Computed values

[vdW-DF] monoclinic B2ClBr5 (#6): shear modulus (Hill average) = 3.33 GPa, Young's modulus (Hill average) = 8.56 GPa, Poisson's ratio (Hill average) = 0.284
[GGA-PBEsol] Li2YLuS4 (I-4m2): electron effective mass = 0.35 electron masses
[r²SCAN] 2H-aluminum nitride, uniaxial strain ε = -1% along [0001]: energy relative to the unstrained cell = 1.105 meV/atom, uniaxial stress, positive in tension = -3.367 GPa
[GGA-PBEsol] monoclinic Fr2Cs3HBr4 (#8): highest zone-centre vibration of the computed cell = 415.8 cm⁻¹